Computed values

[TASK] C on O's site near the interface of amorphous SiO2 on amorphous InGaZnO4, 2.2 Å into the amorphous InGaZnO4 from interface 2 (remark: one site in one model; shallow levels aren't counted; includes a wider rearrangement of the stack): stable charge with the Fermi level at the VBM of amorphous InGaZnO4 = 6 e, stable charge with the Fermi level at the CBM of amorphous InGaZnO4 = 2 e
[hybrid DFT (HSE06)] V_O–N complex near the a-Al2O3/a-InGaZnO4 interface, 2.4 Å into the amorphous InGaZnO4 from interface 1 (remark: one site in one model; shallow levels aren't counted; includes a wider rearrangement of the stack; a more oxidized form may be more stable): stable charge with the Fermi level at the VBM of amorphous InGaZnO4 = 5 e